Simulation summary

| Crystal | Symmetry | Method | Result |
|---|---|---|---|
| ThCu₂In | P6₃/mmc | r²SCAN | interband contribution to ε2 at 0.5 eV 35; interband contribution to ε2 at 0.75 eV 34; interband contribution to ε2 at 1 eV 39; interband contribution to ε2 at 1.25 eV 35; interband contribution to ε2 at 1.5 eV 33; interband contribution to ε2 at 2 eV 21 |
| Mg₄Co₇Sb₆ | Im3̄m | r²SCAN | interband contribution to ε2 at 3 eV 13; interband contribution to ε2 at 5 eV 9.7 |
| Ce₂InGe₂ | P4/mbm | r²SCAN | interband contribution to ε2 at 3 eV 17; interband contribution to ε2 at 5 eV 7.9 |
| La₃HfP₅ | P6₃/mcm | r²SCAN | interband contribution to ε2 at 0.5 eV 24; interband contribution to ε2 at 0.75 eV 11; interband contribution to ε2 at 1 eV 3.8; interband contribution to ε2 at 1.25 eV 4.2; interband contribution to ε2 at 1.5 eV 7.1; interband contribution to ε2 at 2 eV 13 |
| ScAu₂Sn | Fm3̄m | r²SCAN | interband contribution to ε2 at 0.5 eV 32; interband contribution to ε2 at 0.75 eV 28; interband contribution to ε2 at 1 eV 35; interband contribution to ε2 at 1.25 eV 46; interband contribution to ε2 at 1.5 eV 34; interband contribution to ε2 at 2 eV 18 |
| La₈PtZn₂ | C2/m | r²SCAN | interband contribution to ε2 at 0.5 eV 82; interband contribution to ε2 at 0.75 eV 65; interband contribution to ε2 at 1 eV 51; interband contribution to ε2 at 1.25 eV 43; interband contribution to ε2 at 1.5 eV 37; interband contribution to ε2 at 2 eV 23 |
| Ta₂NbRh | P4₂/mmc | r²SCAN | interband contribution to ε2 at 0.5 eV 83; interband contribution to ε2 at 0.75 eV 71; interband contribution to ε2 at 1 eV 53; interband contribution to ε2 at 1.25 eV 50; interband contribution to ε2 at 1.5 eV 47; interband contribution to ε2 at 2 eV 39 |
| ScWMn₄ | F4̄3m | r²SCAN | interband contribution to ε2 at 3 eV 18; interband contribution to ε2 at 5 eV 10 |
| Mg2Pd3Zn3 | Pmmm | r²SCAN | interband contribution to ε2 at 3 eV 8.4; interband contribution to ε2 at 5 eV 5.1 |
| La₂Pd₂Pt₄P | I4/mmm | r²SCAN | interband contribution to ε2 at 0.5 eV 38; interband contribution to ε2 at 0.75 eV 53; interband contribution to ε2 at 1 eV 33; interband contribution to ε2 at 1.25 eV 23; interband contribution to ε2 at 1.5 eV 24; interband contribution to ε2 at 2 eV 12 |
| TiRh₄Ir | Cmmm | r²SCAN | interband contribution to ε2 at 3 eV 26; interband contribution to ε2 at 5 eV 6.1 |
| Ag₂ZnSn | P4/mmm | r²SCAN | interband contribution to ε2 at 0.5 eV 26; interband contribution to ε2 at 0.75 eV 18; interband contribution to ε2 at 1 eV 26; interband contribution to ε2 at 1.25 eV 28; interband contribution to ε2 at 1.5 eV 19; interband contribution to ε2 at 2 eV 15 |
| Na2Ag2HfTe4 | C2/m | r2SCAN+rVV10 | interband contribution to ε2 at 3 eV 5.8; interband contribution to ε2 at 5 eV 9.9 |
| Zr3NiAl2N | Fd-3m | r²SCAN | interband contribution to ε2 at 3 eV 13; interband contribution to ε2 at 5 eV 7.2 |
| Ta₆RuRh₅ | Immm | r²SCAN | interband contribution to ε2 at 3 eV 21; interband contribution to ε2 at 5 eV 12 |
| AcPd₄H₆ | P1 | r²SCAN | interband contribution to ε2 at 0.5 eV 4.9; interband contribution to ε2 at 0.75 eV 13; interband contribution to ε2 at 1 eV 19; interband contribution to ε2 at 1.25 eV 16; interband contribution to ε2 at 1.5 eV 12; interband contribution to ε2 at 2 eV 10 |
| Mg₂Zn₁₅Al₂ | R3̄m | r²SCAN | interband contribution to ε2 at 3 eV 12; interband contribution to ε2 at 5 eV 2.0 |
| BiSbTe | Pnma | r2SCAN+rVV10 | interband contribution to ε2 at 0.5 eV 5.4; interband contribution to ε2 at 0.75 eV 12; interband contribution to ε2 at 1 eV 15; interband contribution to ε2 at 1.25 eV 31; interband contribution to ε2 at 1.5 eV 41; interband contribution to ε2 at 2 eV 29 |
| LaMg₇Ag₅ | Imm2 | r²SCAN | interband contribution to ε2 at 0.5 eV 160; interband contribution to ε2 at 0.75 eV 75; interband contribution to ε2 at 1 eV 37; interband contribution to ε2 at 1.25 eV 23; interband contribution to ε2 at 1.5 eV 16; interband contribution to ε2 at 2 eV 11 |
| HfVP | Pnma | r²SCAN | interband contribution to ε2 at 3 eV 16; interband contribution to ε2 at 5 eV 9.9 |
| 1T-MnSe2 | P-3m1 | r2SCAN+rVV10 | interband contribution to ε2 at 0.5 eV 14; interband contribution to ε2 at 0.75 eV 17; interband contribution to ε2 at 1 eV 17; interband contribution to ε2 at 1.25 eV 17; interband contribution to ε2 at 1.5 eV 14; interband contribution to ε2 at 2 eV 14 |
| Sc₂Ru₅InSi₂ | P4/mbm | r²SCAN | interband contribution to ε2 at 3 eV 18; interband contribution to ε2 at 5 eV 8.8 |
| Sr₅Ag₃ | I4/mcm | r²SCAN | interband contribution to ε2 at 0.5 eV 66; interband contribution to ε2 at 0.75 eV 53; interband contribution to ε2 at 1 eV 31; interband contribution to ε2 at 1.25 eV 21; interband contribution to ε2 at 1.5 eV 15; interband contribution to ε2 at 2 eV 7.4 |
| MgAu₈ | I4/mmm | r²SCAN | interband contribution to ε2 at 3 eV 8.6; interband contribution to ε2 at 5 eV 4.7 |
| ScIn2F6 | P-1 | r²SCAN | interband contribution to ε2 at 3 eV 0.27; interband contribution to ε2 at 5 eV 0.68 |
| TaRhIrGa | I4̄m2 | r²SCAN | interband contribution to ε2 at 3 eV 27; interband contribution to ε2 at 5 eV 16 |
| Ti₈C₄N₃ | C2/m | r²SCAN | interband contribution to ε2 at 3 eV 12; interband contribution to ε2 at 5 eV 11 |
| TaNbPt14 | P4/mmm | r²SCAN | interband contribution to ε2 at 3 eV 20; interband contribution to ε2 at 5 eV 7.3 |
| La₂Co₄GaAl | P3̄m1 | r²SCAN | interband contribution to ε2 at 0.5 eV 36; interband contribution to ε2 at 0.75 eV 38; interband contribution to ε2 at 1 eV 34; interband contribution to ε2 at 1.25 eV 35; interband contribution to ε2 at 1.5 eV 24; interband contribution to ε2 at 2 eV 16 |
| Mn₃Sn | Pm3̄n | r²SCAN | interband contribution to ε2 at 0.5 eV 50; interband contribution to ε2 at 0.75 eV 44; interband contribution to ε2 at 1 eV 35; interband contribution to ε2 at 1.25 eV 32; interband contribution to ε2 at 1.5 eV 26; interband contribution to ε2 at 2 eV 18 |
| Ni₃Zn₂Sn₂ | R3m | r²SCAN | interband contribution to ε2 at 3 eV 11; interband contribution to ε2 at 5 eV 11 |
| BaZnSbF | P4/nmm | r²SCAN | interband contribution to ε2 at 3 eV 11; interband contribution to ε2 at 5 eV 7.6 |